Compound & Symmetry & Case & Functional & Result \\
\hline
α-Ga2O3 & R-3c & Fe on Ga's site, charge +2, 3 unpaired electrons & HSE06 hybrid DFT & on-site IFC of Fe (softest axis) 29.9 eV/Å²; Fe self-force constant in the principal direction of intermediate stiffness 32.0 eV/Å²; maximum principal value of the onsite force-constant tensor Φ$_{ii}$ of the iron atom 32.0 eV/Å² \\
zinc-blende aluminum monophosphide & - & Fe-for-Al substitution, neutral defect with 5 unpaired electrons & DFT (PBEsol) & isotropic on-site force constant of Fe 9.9 eV/Å² \\